Computed values

Crystal & Symmetry & Case & Method & Remark & Result \\
\hline
Si$_6$CGe$_5$ & Pm & - & r²SCAN+SOC & - & density of electronic states g(E) within roughly 0.4 eV on either side of the Fermi level 0.061 states/eV per atom \\
W$_5$Si$_3$ & C2/c & - & MS-B86bl & - & density of electronic states g(E) within roughly 0.4 eV on either side of the Fermi level 0.582 states/eV per atom \\
Ta$_2$NbIn$_2$Se$_6$ & R32 & - & r2SCAN & - & density of electronic states g(E) within roughly 0.4 eV on either side of the Fermi level 0.322 states/eV per atom \\
Ti8Al & I4/mmm & Hf substituting for Ti (next to 2 Al and 10 Ti), 1 in 24 & SOGGA & - & density of electronic states g(E) within roughly 0.4 eV on either side of the Fermi level 1.355 states/eV per atom \\
Zr3Rh2PdAlIn2 & Amm2 & - & MS-B86bl & - & density of electronic states g(E) within roughly 0.4 eV on either side of the Fermi level 0.490 states/eV per atom \\
CdIrSn$_2$ & Cmcm & - & WC & - & density of electronic states g(E) within roughly 0.4 eV on either side of the Fermi level 0.346 states/eV per atom \\
Fe$_2$CuGa$_3$ & P4/mmm & - & r2SCAN & - & density of electronic states g(E) within roughly 0.4 eV on either side of the Fermi level 0.625 states/eV per atom; spin polarization near the Fermi level -55.92 %; largest local spin magnetic moment μ$_{spin}$ 2.114 μB \\
BaCa$_3$Ir & R$\bar{3}$m & - & r2SCAN & - & density of electronic states g(E) within roughly 0.4 eV on either side of the Fermi level 0.721 states/eV per atom \\
Mo2GaB & P63/mmc & - & LAK & - & density of electronic states g(E) within roughly 0.4 eV on either side of the Fermi level 0.404 states/eV per atom \\
TiIrGe & P$\bar{6}$m2 & - & optB88-vdW & - & density of electronic states g(E) within roughly 0.4 eV on either side of the Fermi level 0.650 states/eV per atom \\
Ba$_2$SrTaO$_6$ & P2$_1$/c & - & MS-B86bl & - & density of electronic states g(E) within roughly 0.4 eV on either side of the Fermi level 0.972 states/eV per atom \\
Mn2FeGaC & P4/mmm & neutral Fe-on-Ga antisite, 30-atom cell & r²SCAN+rVV10 & - & density of electronic states g(E) within roughly 0.4 eV on either side of the Fermi level 0.466 states/eV per atom; spin polarization near the Fermi level -18.49 %; total spin magnetic moment of the cell 53.51 μB; largest local spin magnetic moment μ$_{spin}$ 3.131 μB \\
Ti$_3$Nb$_3$Ge$_4$ & C2 & Sb$_{\mathrm{Ge}}$ (site 2 of 3), 1 out of 12 & PBEsol & - & density of electronic states g(E) within roughly 0.4 eV on either side of the Fermi level 0.470 states/eV per atom \\
PdAl$_3$ & Pnma & neutral v$_{\mathrm{Al}}$ (site 2 of 2), 32 atoms/cell & PBEsol & - & density of electronic states g(E) within roughly 0.4 eV on either side of the Fermi level 0.318 states/eV per atom \\
Heusler TiCu$_2$Al & - & Ca$_{\mathrm{Ti}}$, 1 out of 8 & SG4 & - & density of electronic states g(E) within roughly 0.4 eV on either side of the Fermi level 0.379 states/eV per atom \\
Sr$_2$MgPd$_4$Sb$_3$ & P$\bar{4}$m2 & neutral v$_{\mathrm{Sb}}$ (4-fold site), 30 atoms/cell & LDA & doubtful: the cell's symmetry or starting geometry may have kept it from a lower structure & density of electronic states g(E) within roughly 0.4 eV on either side of the Fermi level 0.512 states/eV per atom \\